- BaSrCd2Sb2Br2 in P2/m: PBEsol average nearest-neighbor distance around Sr (CN = 6) 3.206 Å, average nearest-neighbor distance around Ba (CN = 6) 3.316 Å